| compound | symmetry | case | functional | remark | result |
|---|---|---|---|---|---|
| ZrTiC | Imma | - | r2SCAN | - | ratio of the second-greatest to the greatest of the three principal plasma energies 0.88; share of sunlight that a flat surface absorbs 47 %; transmittance of daylight through a film 10 nm thick 38 %; plasmonic quality −ε1/ε2 at 633 nm 0.14; reflectance at 633 nm 51 %; contrast of the reflectance between polarisations at 633 nm 5 points |
| SrSb3O6 | R-3 | wavelength: 633, thickness: 10 | PBEsol | only rough, in a semimetal | ratio of the second-greatest to the greatest of the three principal plasma energies 0.42 |
| Pt3Te2 | Cmcm | - | r2SCAN | - | ratio of the second-greatest to the greatest of the three principal plasma energies 0.95; share of sunlight that a flat surface absorbs 37 %; transmittance of daylight through a film 10 nm thick 24 %; plasmonic quality −ε1/ε2 at 633 nm 0.37; reflectance at 633 nm 63 %; contrast of the reflectance between polarisations at 633 nm 10 points |
| NiMoB2 | Pnma | - | r2SCAN | - | ratio of the second-greatest to the greatest of the three principal plasma energies 0.97; share of sunlight that a flat surface absorbs 43 %; transmittance of daylight through a film 200 nm thick 0.00 %; plasmonic quality −ε1/ε2 at 555 nm 0.00; reflectance at 555 nm 51 %; contrast of the reflectance between polarisations at 555 nm 2 points |
| Y3Si4 | Cmcm | - | r2SCAN | - | ratio of the second-greatest to the greatest of the three principal plasma energies 0.88; share of sunlight that a flat surface absorbs 46 %; transmittance of daylight through a film 10 nm thick 24 %; plasmonic quality −ε1/ε2 at 633 nm 0.00; reflectance at 633 nm 55 %; contrast of the reflectance between polarisations at 633 nm 7 points |
| Fe2MnGe3 | Cmmm | - | r2SCAN | - | ratio of the second-greatest to the greatest of the three principal plasma energies 0.83; share of sunlight that a flat surface absorbs 48 %; transmittance of daylight through a film 200 nm thick 0.00 %; plasmonic quality −ε1/ε2 at 555 nm 0.00; reflectance at 555 nm 52 %; contrast of the reflectance between polarisations at 555 nm 6 points |
| AuTi3 | Cmcm | - | r2SCAN | - | ratio of the second-greatest to the greatest of the three principal plasma energies 0.98; share of sunlight that a flat surface absorbs 42 %; transmittance of daylight through a film 10 nm thick 23 %; plasmonic quality −ε1/ε2 at 633 nm 0.07; reflectance at 633 nm 57 %; contrast of the reflectance between polarisations at 633 nm 4 points |
| HoTaC2 | R-3m | - | r2SCAN | - | ratio of the second-greatest to the greatest of the three principal plasma energies 0.95; share of sunlight that a flat surface absorbs 49 %; transmittance of daylight through a film 10 nm thick 29 %; plasmonic quality −ε1/ε2 at 633 nm 0.00; reflectance at 633 nm 48 %; contrast of the reflectance between polarisations at 633 nm 3 points |
| Pt2LuSi2 | I4/mmm | - | r2SCAN | - | ratio of the second-greatest to the greatest of the three principal plasma energies 0.82; share of sunlight that a flat surface absorbs 41 %; transmittance of daylight through a film 200 nm thick 0.00 %; plasmonic quality −ε1/ε2 at 555 nm 0.06; reflectance at 555 nm 50 %; contrast of the reflectance between polarisations at 555 nm 11 points |
| Ir3Si | I4/mcm | - | r2SCAN | - | ratio of the second-greatest to the greatest of the three principal plasma energies 0.90; share of sunlight that a flat surface absorbs 43 %; transmittance of daylight through a film 10 nm thick 13 %; plasmonic quality −ε1/ε2 at 633 nm 0.00; reflectance at 633 nm 58 %; contrast of the reflectance between polarisations at 633 nm 3 points |
| Hf4AlC2 | P63/mmc | - | r2SCAN | - | ratio of the second-greatest to the greatest of the three principal plasma energies 1; share of sunlight that a flat surface absorbs 49 %; transmittance of daylight through a film 10 nm thick 40 %; plasmonic quality −ε1/ε2 at 633 nm 0.00; reflectance at 633 nm 45 %; contrast of the reflectance between polarisations at 633 nm 1 points |
| Ga2Ir3Ac | P6/mmm | - | r2SCAN | - | ratio of the second-greatest to the greatest of the three principal plasma energies 0.43; share of sunlight that a flat surface absorbs 36 %; transmittance of daylight through a film 10 nm thick 34 %; plasmonic quality −ε1/ε2 at 633 nm 0.58; reflectance at 633 nm 62 %; contrast of the reflectance between polarisations at 633 nm 33 points |
| YZr3Ir2 | Pmc21 | - | r2SCAN | - | ratio of the second-greatest to the greatest of the three principal plasma energies 0.81; share of sunlight that a flat surface absorbs 49 %; transmittance of daylight through a film 10 nm thick 26 %; plasmonic quality −ε1/ε2 at 633 nm 0.00; reflectance at 633 nm 49 %; contrast of the reflectance between polarisations at 633 nm 5 points |
| PdBiS | P2_13 | - | r2SCAN | - | ratio of the second-greatest to the greatest of the three principal plasma energies 1; share of sunlight that a flat surface absorbs 49 %; transmittance of daylight through a film 10 nm thick 27 %; plasmonic quality −ε1/ε2 at 633 nm 0.00; reflectance at 633 nm 49 %; contrast of the reflectance between polarisations at 633 nm 0 points |
| Sn4Ni3Th3 | I-43d | - | r2SCAN | - | ratio of the second-greatest to the greatest of the three principal plasma energies 1; share of sunlight that a flat surface absorbs 47 %; transmittance of daylight through a film 200 nm thick 0.00 %; plasmonic quality −ε1/ε2 at 555 nm 0.00; reflectance at 555 nm 53 %; contrast of the reflectance between polarisations at 555 nm 0 points |
| Al5Ta | P4/nmm | - | r2SCAN | - | ratio of the second-greatest to the greatest of the three principal plasma energies 1; share of sunlight that a flat surface absorbs 37 %; transmittance of daylight through a film 10 nm thick 11 %; plasmonic quality −ε1/ε2 at 633 nm 0.00; reflectance at 633 nm 62 %; contrast of the reflectance between polarisations at 633 nm 3 points |